Calculated properties

Crystal  System  Theory  Length of the shortest adsorbate-to-surface Ta-Ni bond [Å]  Length of the shortest adsorbate-to-surface Cl-Ni bond [Å]  Largest change in Ta-Cl bond length on adsorption [Å]
TaCl5 on unpassivated, bare Ni(111)  molecular adsorption, coverage 1.20 nm⁻²  r²SCAN+rVV10  2.35  2.31  0.269